Calculated properties

HfO2 with the monoclinic P21/c structure, Ba acceptors on 3.12% of the cation sublattice, O-site vacancies (1.56%) providing charge compensation, in-plane lattice fixed to the polar phase's (001) plane at -2% biaxial strain, most stable orientation of this phase, one Hf31BaO63 special quasirandom structure by r2SCAN+rVV10 => mean Born charge of barium 2.91 e, mean Born charge of hafnium 5.13 e, mean Born charge of oxygen -2.57 e
polar orthorhombic (Pca21) Hf0.5Zr0.5O2 with Ba on 3.12% of the cation sites and compensating vacancies on 1.56% of the O sites, stress-free, one quasi-random Zr16Hf15BaO63 cell by r2SCAN+rVV10 => mean Born charge of barium 2.86 e, mean Born charge of hafnium 5.24 e, mean Born charge of zirconium 5.30 e, mean Born charge of oxygen -2.64 e
tetragonal (P42/nmc) phase of ZrO2 doped with Ba on 3.12% of cation sites, with 1.56% of the O sites vacant for charge compensation, fully relaxed, single Zr31BaO63 SQS by r2SCAN+rVV10 (remark: the cell is held, and may deform if free) => mean Born charge of barium 2.83 e, mean Born charge of zirconium 5.42 e, mean Born charge of oxygen -2.71 e